Computed values

LiCr(PO4)(OH) (space group #2)
functional: r2SCAN+U
mean Bader basin volume (Li): 3.1 Å³
mean Bader basin volume (Cr): 7.7 Å³
mean Bader basin volume (H): 1.7 Å³
mean Bader basin volume (P): 2.7 Å³
mean Bader basin volume (O): 14.0 Å³

K2MoO3S (space group #12)
functional: DFT-r2SCAN
bulk modulus: 26 GPa